Within RPBE ΔSCF on r2SCAN+rVV10 geometries, a surface Ti atom (bonded to 5 N, and to Cl of the adsorbate; level with the adsorbate-free surface's top heavy atom; one of 3 alike) beside intact adsorbed InCl3 on bare TiN (100) substrate (θ = 0.86 nm⁻²) (remark: its lab check passed, but had no case like this; partly dissociated, with a bond stretched by over 18%) is found to have a Ti 2p3/2 CLS relative to the substrate component of 0.33 eV.
A surface Ti atom (bonded to 4 O, and to N of the adsorbate; 0.9 Å below the adsorbate-free surface's top heavy atom) beside the adsorbed product of the step Hf(NMe2)3* → Hf(NMe2)2* + NMe2* (earlier: Hf(NMe2)4 dissociates at its bond to NMe2) on TiO2(101) (anatase, clean surface) (θ = 0.86 nm⁻²) was studied in r2SCAN ΔSCF on r2SCAN+rVV10 geometries (remark: its lab check passed, but had no case like this; the product may have lower forms; less sure, as electrons probably drifted into a level that the hole pulls down; less sure for a transition metal in a compound), where its Ti 2p3/2 CLS relative to the substrate component equals -0.85 eV and its relaxation contribution to the Ti 2p3/2 chemical shift with respect to the substrate peak equals 0.01 eV.
A surface Ti atom (bonded to 8 Si, and to Si of the adsorbate; level with the adsorbate-free surface's top heavy atom; one of 2 alike) beside reacted SiI4 (split into Si (on Si and Ti) and 4 × I (on Ti)) on pristine C54 TiSi2(001) (θ = 0.64 nm⁻²) was studied in r2SCAN ΔSCF on r2SCAN+rVV10 geometries (remark: its lab check passed, but had no case like this; the thin slab distorts; the surface is metastable, as it has a lower form; other products may be lower), where its Ti 2p3/2 CLS relative to the substrate component equals 0.58 eV, its initial-state Ti 2p3/2 chemical shift referenced to the substrate signal equals 0.92 eV and its relaxation contribution to the Ti 2p3/2 chemical shift with respect to the substrate peak equals -0.34 eV.